DFT results

Q: What does r²SCAN ΔSCF on HSE06 geometries give for a Hf atom (bonded to 6 O at 2.04 to 2.23 Å; 4.7 Å into the amorphous HfO2 from the SiO2/HfO2 interface nearest the channel's lower face) in a stack of La-doped HfO2/SiO2 gate stack on Si(001) (remark: atoms' shifts narrowly missed their lab check; one small model of the interface; a final state kept from drawing electrons into an empty level; the frozen core made Hf's shifts 21% too large in test molecules)?
A: The Hf 4f core-electron binding energy shift (ΔCEBE), with the a-HfO2 interior average set to zero is 0.29 eV.